DFT results

crystal; space group; method; Voigt–Reuss–Hill shear modulus [GPa]; modulus of elasticity (Hill average) [GPa]; C11 [GPa]; C12 [GPa]; C13 [GPa]; C33 [GPa]
GaInSe6Y2; P-6m2; MACE-MPA-0+D3(BJ) (machine-learned potential); 11.75; 33.11; 74.14; 64.97; 47.83; 78.56